First-principles data

## Se0.57S0.3Ge0.13 glass
r2SCAN+rVV10 results
remark: a learned potential made the glass
electronic dielectric constant: 5.89
static dielectric constant: 7.21

## silicon boron oxynitride glass (B/(Si+B) = 0.35, N/(N+O) = 0.55)
r2SCAN+rVV10 results
remark: a learned potential made the glass
electronic dielectric constant: 3.08
static dielectric constant: 5.81

## Si0.55Y0.4B0.05O1.78 glass
r2SCAN+rVV10 results
remark: a learned potential made the glass
electronic dielectric constant: 2.84
static dielectric constant: 9.30

## hafnium lanthanum oxynitride glass (La/(Hf+La) = 0.26, N/(N+O) = 0.27)
r2SCAN+rVV10 results
remark: a learned potential made the glass
electronic dielectric constant: 5.11
static dielectric constant: 24.5

## SiO2-CaO-Na2O-MgO glass (molar ratio 70.5:10.4:13.2:5.9)
r2SCAN+rVV10 results
remark: a learned potential made the glass
electronic dielectric constant: 2.32
static dielectric constant: 6.22

## amorphous Ta51Al49 oxide
r2SCAN+rVV10 results
remark: a learned potential made the glass
electronic dielectric constant: 3.48
static dielectric constant: 12.1

## Si0.62Zr0.23B0.15O1.93 glass
r2SCAN+rVV10 results
remark: a learned potential made the glass; the cells have voids
electronic dielectric constant: 2.61
static dielectric constant: 6.20

## silicon-nitrogen-hydrogen glass (43 at.% Si, 31 at.% N and 26 at.% H, mass density 2.495 g cm⁻³)
r2SCAN+rVV10 results
remark: a learned potential made the glass
electronic dielectric constant: 6.38
static dielectric constant: 11.2

## amorphous In52Sn28Zn20 oxide
r2SCAN+rVV10 results
remark: a learned potential made the glass
electronic dielectric constant: 4.38
static dielectric constant: 15.6

## In0.43Ge0.22Sn0.19Si0.16O1.78 glass
r2SCAN+rVV10 results
remark: a learned potential made the glass
electronic dielectric constant: 3.67
static dielectric constant: 12.1

## amorphous Sn56Hf23Al21 oxide
r2SCAN+rVV10 results
remark: a learned potential made the glass
electronic dielectric constant: 3.98
static dielectric constant: 15.5

## boron-carbon-nitrogen-hydrogen glass (37 at.% B, 8 at.% C, 25 at.% N and 30 at.% H, mass density 2.038 g cm⁻³)
r2SCAN+rVV10 results
remark: a learned potential made the glass
electronic dielectric constant: 4.42
static dielectric constant: 6.76